Simulation summary

## NbIr3(100) on a WO3(001) substrate
r²SCAN+rVV10 results
shortest distance across: 2.17 Å
interface dipole: -0.921 eV

## Pt2Si (P-62m)
r²SCAN results
density: 15.90 g/cm³
energy above competing phases: 122 meV/atom
cohesive energy: 5.99 eV/atom
states at Fermi level: 0.18 per eV per atom
experimental value: density = 16.271 g/cm³ (β, Fe2P type, X-ray density)

## VW3B2 (Cm)
r²SCAN results
volume: 11.8 Å³/atom

## Pm-3m Fe4N(100) on Pm-3m HfIr3(100)
r²SCAN+rVV10 results
work of separation: 6.42 J/m²
shortest distance across: 2.54 Å
contact potential: -1.09 eV

## PbS(100)/LiI(100)
r²SCAN+rVV10 with HSE06 band edges results
valence offset (film less substrate): 0.948 eV
conduction offset (film less substrate): -3.57 eV

## Al(111) deposited on MgO(110)
r²SCAN+rVV10 results
remark: this method failed a lab check: a work of adhesion's change between two substrates
work of separation: 2.00 J/m²
work of adhesion (at most twice the metal's surface energy): 2.00 J/m²
contact angle: 19.4 degrees

## Pm-3m ZrRu(110) on Pm-3m SrTiO3(110)
r²SCAN+rVV10 with HSE06 band edges results
remark: this method failed a lab check: a barrier's change between two metals on one substrate
electron barrier: 0.101 eV
hole barrier: 3.23 eV

## AgCl(100)/Sr2Ta2O7(010)
r²SCAN+rVV10 with HSE06 band edges results
valence offset (film less substrate): 1.25 eV
conduction offset (film less substrate): -0.746 eV

## MgS(100) on a Pb2ZrTiO6(110) [perovskite (100)] substrate
r²SCAN+rVV10 results
work of separation: 0.783 J/m²
shortest distance across: 2.10 Å
interface dipole: 0.291 eV

## hollandite TiO2
r²SCAN results
net magnetic moment: 0.00 μB/atom

## F-43m BN(110) on P-3m1 SrMg2N2(0001)
r²SCAN+rVV10 results
work of separation: 1.07 J/m²
shortest distance across: 1.44 Å
interface dipole: 2.11 eV

## PbBrF(001)/AuI(001)
r²SCAN+rVV10 with HSE06 band edges results
valence offset (film less substrate): -2.05 eV
conduction offset (film less substrate): -0.894 eV

## TiN(001) deposited on AlF3(11−20)
r²SCAN+rVV10 results
spacing: 2.07 Å

## SrHfO3(010) on a SrSnO3(010) substrate
r²SCAN+rVV10 results
work of separation: 3.17 J/m²
shortest distance across: 2.05 Å
interface dipole: -1.91 eV

## Cs2PbCl6(111) on a Cs2SnCl6(111) substrate
r²SCAN+rVV10 results
work of separation: 0.321 J/m²
shortest distance across: 3.65 Å
interface dipole: 0.0408 eV

## Au(100) on a CsGeI3(11-20) substrate
r²SCAN+rVV10 results
shortest distance across: 2.53 Å
interface dipole: -0.319 eV